r²SCAN gives chalcopyrite silver aluminum diselenide (-0.5% uniaxial strain along [001]) a median energy of optical transitions of 5.855 eV, a strain energy per atom of 0.058 meV atom⁻¹ and an applied uniaxial stress (σ > 0 for tension) of -0.146 GPa. rev-vdW-DF2 predicts that alpha-selenious anhydride (+4.5% shear strain between [110] and [001]) has a median energy of optical transitions of 6.197 eV, a strain energy per atom of 0.301 meV atom⁻¹ and a shearing stress (τ) of 0.180 GPa.